{"formula": "monoclinic Ce2ScI6", "sg": "C2/m", "xc": "r²SCAN+rVV10", "μ_0M_s [T]": 0.17}
{"formula": "orthorhombic CsFePO4·6H2O", "sg": "Imm2", "xc": "r²SCAN+U", "μ_0M_s [T]": 0.18}
{"formula": "tetragonal FePt6Au", "sg": "P4/mmm", "xc": "DFT (r2SCAN)", "μ_0M_s [T]": 0.49, "spin polarization P at the Fermi energy [%]": 0.0}
{"formula": "tetragonal Mg30NiFeO32", "sg": "P4/mmm", "xc": "r²SCAN+U", "μ_0M_s [T]": 0.039}
{"formula": "orthorhombic HfCrSi2", "sg": "Pbam", "xc": "DFT (r2SCAN)", "μ_0M_s [T]": 0.039, "spin polarization P at the Fermi energy [%]": 4}
{"formula": "monoclinic MnZrTiSe4", "sg": "Cm", "xc": "DFT (r2SCAN)", "μ_0M_s [T]": 0.23, "spin polarization P at the Fermi energy [%]": -88}
{"formula": "cubic Mg3Co2Ga", "sg": "Fd-3m", "xc": "DFT (r2SCAN)", "μ_0M_s [T]": 0.15, "spin polarization P at the Fermi energy [%]": 18}
{"formula": "monoclinic RbCeCr2O8", "sg": "C2/m", "xc": "r²SCAN+U", "μ_0M_s [T]": 0.051}